intermetallic Be2RuPt in P4/mmm, no. 123 by DFT (PBEsol) -> volume 10.8 Å³/atom
molybdenum rhenium tin telluride (MoReSn2Te8) in P3m1, no. 156 by rev-vdW-DF2 -> density of states within about 0.4 eV of the Fermi level 0.551 states/eV per atom, spin polarisation near the Fermi level 1.67 %
molybdenum oxide (MoO3), sheet, -1% uniaxial strain in its plane, at right angles to a shortest lattice vector by r2SCAN meta-GGA -> calculated smallest direct gap 2.926 eV
calcium cadmium zinc sulfide (CaCdZnS3) in P3m1, no. 156 by DFT (PBE) -> volume 25.7 Å³/atom
indium selenide (InSe), sheet, +1.2% biaxial strain in its plane by HSE06 hybrid DFT -> ionization energy 6.39 eV
AlB3N4 in P-4m2, no. 115, -3% biaxial strain in the (110) plane by r2SCAN meta-GGA -> calculated band gap 3.74 eV
Ba2Mn3As2O2 in I-4m2, no. 119, -1% uniaxial strain along [110] by DFT (PBEsol) -> density of states within about 0.2 eV of the Fermi level 0.402 states/eV per atom, largest spin moment on one atom 3.362 μB, energy relative to the unstrained cell 0.597 meV/atom, uniaxial stress, positive in tension -0.870 GPa
manganese nickel gallium nitride (Mn2NiGaN) in P4/mmm, no. 123 by DFT (PBEsol) -> density of states within about 0.2 eV of the Fermi level 0.560 states/eV per atom, spin polarisation near the Fermi level 1.36 %, largest spin moment on one atom 1.612 μB, shear modulus (Hill average) 93.67 GPa, Young's modulus (Hill average) 246.1 GPa, elastic constant C11 412.1 GPa
Re2SSe2Te in P3m1, no. 156, on the lattice of Sn2SSe2Te by rVV10 -> mean distance to the nearest neighbour 2.688 Å, mean distance from the Re site to its first shell of neighbours 2.668 Å
tungsten molybdenum rhenium sulfide (WMo2ReS8) in Imm2, no. 44, +2.4% biaxial strain in the (010) plane by GFN1-xTB (tight binding) (remark: doubtful: it relaxed to a cell whose proportions differ from the given one's by over 8%) -> volume 18.2 Å³/atom
magnesium scandium aluminum oxide (MgScAlO4) in R3m, no. 160 by rigid-ion Morse (force field) -> volume 10.8 Å³/atom
ReNCl4 in I4, +0.8% uniaxial strain along [001] by r2SCAN+rVV10 -> mean transverse strain -0.220 %
fcc Al by MACE-MPA-0 (machine-learned potential) -> bulk modulus 82 GPa; vs observed: bulk modulus = 75 GPa (adiabatic)
Hf2TiS5Se, sheet by DFT (PBE) -> mean electron effective mass 0.54 m_e
10H-ZnS in P63mc, -1.6% biaxial strain in the (0001) plane by r2SCAN meta-GGA -> mean electron effective mass 0.20 m_e; vs observed: unstrained ZnS (hexagonal (C6v)): electron mass = 0.28 m_e (single crystal)
CuFeOTe in P4/nmm, no. 129 by rev-vdW-DF2 -> net magnetic moment 0.87 μB/atom